Calculated properties

* Li3Sc(BO3)2 [P2_1/c, No. 14], p-type carriers: r2SCAN+SOC Seebeck coefficient at 600 K (doping 1e+18 per cm³) 789 μV/K, Seebeck coefficient at 600 K (doping 1e+19 per cm³) 591 μV/K, Seebeck coefficient at 600 K (doping 1e+20 per cm³) 393 μV/K, Seebeck coefficient at 600 K (doping 1e+21 per cm³) 199 μV/K
* Ba3SrSb2O9 [P-1, No. 2], electron transport: HSE06+SOC Seebeck coefficient at 600 K (doping 1e+18 per cm³) -471 μV/K, Seebeck coefficient at 600 K (doping 1e+19 per cm³) -276 μV/K, Seebeck coefficient at 600 K (doping 1e+20 per cm³) -109 μV/K
* AlVO4 [C222_1, No. 20], p-type carriers: r2SCAN+SOC Seebeck coefficient at 600 K (doping 1e+18 per cm³) 823 μV/K, Seebeck coefficient at 600 K (doping 1e+19 per cm³) 624 μV/K, Seebeck coefficient at 600 K (doping 1e+20 per cm³) 426 μV/K, Seebeck coefficient at 600 K (doping 1e+21 per cm³) 227 μV/K
* cryolite-type Na3GaF6, electron transport: HSE06+SOC Seebeck coefficient at 600 K (doping 1e+18 per cm³) -510 μV/K, Seebeck coefficient at 600 K (doping 1e+19 per cm³) -313 μV/K, Seebeck coefficient at 600 K (doping 1e+20 per cm³) -135 μV/K